First-principles data

With GFN1-xTB (tight binding), we obtain for CGe₃ in P-3m1 (remark: without LO-TO splitting) a top zone-centre optical mode of 526 cm-1.
With r2SCAN meta-GGA, we obtain for L12 Ir₃Ti (5 GPa) (remark: without LO-TO splitting) a top zone-centre optical mode of 219 cm-1.